Calculated properties

r2SCAN+rVV10 gives Ba_K in perovskite potassium iron trifluoride (on 1 of 8 sublattice sites) (remark: doubtful: the cells may be in different spin or electronic states, so their differences needn't come from the stated change) an energy of substitution of -2.42 eV.